trigonal Al<sub>2</sub>CS (P-3m1), temperature: 900, bands: hse06, carriers: holes, doping: 19; AMSET without the carriers' screening of phonons (r2SCAN's bands fitted to HSE06's, with spin-orbit coupling); AMSET-calculated hole mobility μ<sub>h</sub> at 900 K: 3 cm²/(V s); AMSET-calculated p-type mobility at 900 K along the axis with the second-highest mobility: 4 cm²/(V s); relative contribution of polar optical phonons to hole scattering in the pure crystal at 900 K: 82 %; 1/τ<sub>POP</sub> (holes, pure crystal, 900 K): 287.5 per ps; AMSET carrier mobility at a p-type doping level of 10¹⁹ cm⁻³ and T = 900 K: 2 cm²/(V s); AMSET-predicted p-type electrical conductivity at a carrier density of 10¹⁹ cm⁻³ and T = 900 K: 3 S/cm
huntite-type Al<sub>3</sub>B<sub>4</sub>O<sub>12</sub>Sm; r2SCAN, static, by perturbation theory; largest static nonlinear optical coefficient d for parallel polarisations: 1.96 pm/V; static powder d<sub>eff</sub>: 1.35 pm/V
rhombohedral CaNi<sub>8</sub>Sc<sub>3</sub> (R3m); r2SCAN; width of the spectral range with hyperbolic behavior: 0.00 eV; CIELAB chroma: 7; L*: 83; a*: -1; b*: 7; lowest plasma energy ħω_p over all polarisations: 3.08 eV
rhombohedral N<sub>2</sub>Zr<sub>3</sub> (R-3c); r2SCAN; enthalpy of formation: -1.58 eV/atom
orthorhombic Ho<sub>2</sub>S(011) slab (Pnma); r2SCAN; surface energy σ: 0.94 J/m2
triclinic C<sub>6</sub>Ca<sub>3</sub>FeMg<sub>2</sub>O<sub>18</sub> (P-1); r2SCAN+U; shear elastic modulus: 42 GPa; elastic modulus (E): 111 GPa
monoclinic GaNa<sub>3</sub>S<sub>3</sub> (P2<sub>1</sub>/c); r2SCAN; incompressibility: 28 GPa
Zn3MnSe4 (P-43m); r2SCAN; computed energy band gap: 1.76 eV
triclinic AgF<sub>6</sub>Zr (P-1); r2SCAN; magnetic moment per atom: 0.00 μB per atom
hexagonal GaLaZn (P6<sub>3</sub>/mmc); r2SCAN; enthalpy of formation: -0.60 eV/atom
trigonal O<sub>6</sub>SnTi<sub>2</sub> (P-31m); HSE06, on the structure from r2SCAN; optical dielectric constant ε<sub>∞</sub> calculated with HSE06: 5.12
tetragonal IrLaOP (P4/nmm); the bands' velocities (r2SCAN, with PBEsol's spin-orbit correction); plasma energy ħω_p (r2SCAN): 3.23 eV